First-principles data

compound & case & theory & remark & ionization energy averaged over both surfaces [eV] & electron affinity χ (two-surface average) [eV] & computed band gap Eg (counting any surface states) [eV] \\
\hline
a free-standing (110) film of 6 cation layers cut from tetragonal (P42/nmc) ZrO2 & indexed on a 3.6 × 3.6 × 5.2 Å cell, at -1.5% biaxial strain, bare & one-shot HSE06 on r²SCAN+rVV10 orbitals and geometries & not checked against measurements; it may have no barrier to the lower form; only metastable; the k-mesh can miss a band edge & 8.41 & 3.40 & 5.0 \\